According to one-shot HSE06 on r2SCAN+rVV10 orbitals and geometries, a freestanding (001)-oriented monoclinic ZrO2 (P21/c) thin film with a thickness of 6 cation layers (1 Y_Zr and 1 H_i in a bare 2×1 cell of 54 Å², dopants in the first subsurface cation layer) (remark: not checked against measurements) has a solution energy (taking up bixbyite Y2O3 and H2O and giving off monoclinic ZrO2) of -0.553 eV per Y.

According to r2SCAN on r2SCAN+rVV10 geometries, a freestanding (-111)-oriented monoclinic HfO2 (P21/c) thin film with a thickness of 6 cation layers (adsorbate 2 H2O on each face, 2 Y on Hf site(s) and 1 O vacancy per 44 Å² surface cell, dopants centred in the film) (remark: not checked against measurements) has a solution energy (taking up bixbyite Y2O3 and giving off monoclinic HfO2) of 0.817 eV per Y.